DFT results

* amorphous InGaZnO4 quenched at 270 K/ps, In atom (bonded to 6 O at 2.09 to 2.36 Å), quenched sample no. 7, free of defects: r²SCAN (remark: such values missed their lab check, which had only other elements; a learned potential made the glass) nuclear quadrupole interaction constant C_Q(¹¹⁵In) 109 MHz, EFG tensor asymmetry 0.64
* amorphous phase of In-Ga-Zn-O with 3:1:2 cation stoichiometry, In atom (bonded to 5 O; 2.57 Å from the defect) at interstitial H (charge +1; as a hydroxyl; nearest metals Zn at 2.3 Å, Zn at 2.3 Å, In at 2.6 Å, In at 2.9 Å and In at 3.0 Å): LAK on r2SCAN geometries (remark: such values missed their lab check, which had only other elements; a learned potential made the glass) nuclear quadrupole interaction constant C_Q(¹¹⁵In) 257 MHz